Computed values

| Formula | System | Method | Remark | Result |
|---|---|---|---|---|
| clean CoSi$_2$(111) surface with Si–Co–Si trilayer termination | Cl atom (bonded to Si and Co of the surface) of reacted ZrCl4 (split into Cl3Zr (on Co and Si) and Cl (on Co and Si)), coverage 0.91 × 10¹⁴ cm⁻² | PBEsol ΔSCF on r2SCAN+rVV10 geometries | not checked against measurements; other products may be lower | BE(Cl 2p3/2) + Φ(adsorbate-free surface) − BE(Cl 2p3/2, Cl bonded to Zr in ZrCl$_4$ gas) -1.90 eV |
| planar-constrained hexagonal h-ZnO with 8.33% of the cations replaced by Sr | cell and ions relaxed to zero stress, single Zn$_{44}$Sr$_4$O$_{48}$ SQS cell | r2SCAN+rVV10 | - | mean net Bader charge of Zn 1.30 e; mean net Bader charge of Sr 1.53 e; mean net Bader charge of O -1.32 e |
| the gas-phase reaction SiF3(NHEt) → SiHF3 + HN=CHMe | - | CCSD(T)//PBE0-D3(BJ) | not checked against measurements | one-step enthalpy of the transition state relative to the reactants at 298 K 315.3 kJ mol⁻¹ |
| rock salt GaN with Mg on 25% of the cation sites and Si on 25% of the cation sites | stress-free, one quasi-random Ga24Mg12Si12N48 cell | HSE06 on r2SCAN+rVV10 geometries | the same calculation in r2SCAN+rVV10 missed its lab check | energy relative to the wurtzite-type (B4) structure 625.1 meV per formula unit |
| dissociation of Ir(cyclo[C(CHCH$_3$)CHCHCHCH])* into Ir* and cyclo[C(CHCH$_3$)CHCHCHCH]* on the Al/Ir-terminated IrAl(110) surface | - | RPBE//rev-vdW-DF2 | a much lower path may exist | activation energy from the adsorbed reactant 1.75 eV |
| gas-phase reaction AlH2Cl → AlHCl + H | - | CCSD(T)//PBE0-D3(BJ) | not checked against measurements | bond dissociation enthalpy, ΔH_298 352.9 kJ mol⁻¹ |
| clean Ru(0001) | reaction RuCpEt(CO)2 → Ru(C5H5)Et(CO)* + CO* (RuCpEt(CO)2 = dicarbonyl(cyclopentadienyl)(ethyl)ruthenium) at a full inhibitor layer of acetic acid (bound by AcOH → C2H3O2* + ½ H2; 7.6 per nm²), less one molecule per cell,, A = 1.57 nm², P = 10 Pa | transition-state theory on r2SCAN+rVV10 | not checked against measurements; a structure isn't fully relaxed; from a constrained structure, not a true saddle; with estimated vibrations | log10(A / s⁻¹) for the reaction from the adsorbed state at 250 °C 11.1; log10 of the first-order rate constant for reaction of the adsorbed species, in s⁻¹, at 250 °C -11.6 |
| the reaction SiHCH3* → CH3* + SiH* on Si-terminated PtSi(011) (axes b < a < c) | - | harmonic transition-state theory on r2SCAN+rVV10//rev-vdW-DF2 | the same calculation in rev-vdW-DF2 missed its lab check on barriers; a stray imaginary mode, so a lower structure may lie near | log10 of the forward rate coefficient in s⁻¹ at 200 °C 1.5; log10 of the forward rate coefficient in s⁻¹ at 300 °C 3.5; log10 of the forward rate coefficient in s⁻¹ at 400 °C 4.9; common logarithm of the rate constant of the back reaction in s⁻¹ per site, at 300 °C and unit coverages -0.8 |